Au3Na2KAsP [#160] by HSE06 (remark: doubtful) → electron effective mass 0.25 m_e